crystal	space group	theory	remark	formation energy per atom [eV/atom]
Na₅AuCl₄	C2/m, no. 12	r²SCAN	-	-1.7
ordered Hf₀.₅Zr₀.₅I₁.₅Br₀.₅Cl	P1, no. 1	LDA	doubtful: it includes the strain energy of another functional's geometry	-1.7
BaInGe	P3m1, no. 156	HSE	doubtful: it includes the strain energy of another functional's geometry	-0.5
ordered MgMo₀.₇₅W₀.₂₅N₂	Imm2, no. 44	GGA-PBEsol	-	-1.1
Y6AsSe5	C2/m	r2SCAN+SOC	doubtful: it includes the strain energy of another functional's geometry	-2.0
BaZnGa	P6₃/mmc, no. 194	r²SCAN	-	-0.4
LaPt₄CuGa₂	R-3m, no. 166	r²SCAN	-	-0.8
IrPd5	P-6m2	PET-MAD-S 1.6 (machine-learned potential)	-	0.1